PBEsol gives Y_Sr in Sr-Ca-Mg compound SrCa₃Mg (space group No. 221) (sublattice concentration 1/6) an average of the 14 shortest interatomic distances from the doping site of 3.786 angstrom and a relative variation of the volume per atom of -1.739 %. r2SCAN gives Zn_Ag in Mo-Ag compound Mo₅Ag₂ (space group No. 139) (10% Zn-doped) (remark: doubtful: the cells may differ in a second way, such as a distortion that only some of them made, so their differences needn't come from the stated change) an average of the 14 shortest interatomic distances from the doping site of 2.981 angstrom. r2SCAN predicts that Ga_Au (14-fold site) in Ca-Sc-Au compound Ca₃ScAu₄ (space group No. 123) (sublattice concentration 1/16) has an average of the 14 shortest interatomic distances from the doping site of 3.323 angstrom and a relative variation of the volume per atom of 0.222 %. r2SCAN predicts that Mg_Ca (next to 8 Au, 4 Bi and 2 Ca) in Ca-Au-Bi compound Ca₂Au₃Bi (space group No. 191) (25% Mg-doped) (remark: doubtful: a reported test of magnetic order or of stability may not show what is said of it) has an average of the 14 shortest interatomic distances from the doping site of 3.324 angstrom. PBEsol predicts that Pb substituting for In in Au4Zn3In (space group Pmma) (1 in 4) has an average of the 14 shortest interatomic distances from the doping site of 3.098 angstrom and a relative variation of the volume per atom of 2.337 %. r2SCAN predicts that Li substituting for Mg (next to 6 Mg and 8 Zn) in Mg5PtZn4 (space group P4/mmm) (1 in 20) has an average of the 14 shortest interatomic distances from the doping site of 2.941 angstrom and a relative variation of the volume per atom of -0.791 %. r2SCAN predicts that Zn_In in ordered In₀.₅Ga₀.₅Sn (space group No. 123) (sublattice concentration 1/8) (remark: doubtful: the cells may differ in a second way, such as a distortion that only some of them made, so their differences needn't come from the stated change) has an average of the 14 shortest interatomic distances from the doping site of 3.423 angstrom and a relative variation of the volume per atom of -1.064 %. PBEsol predicts that Ca_V in A15 PdV₃ (16.7% Ca-doped) has an average of the 14 shortest interatomic distances from the doping site of 2.877 angstrom and a relative variation of the volume per atom of 10.30 %.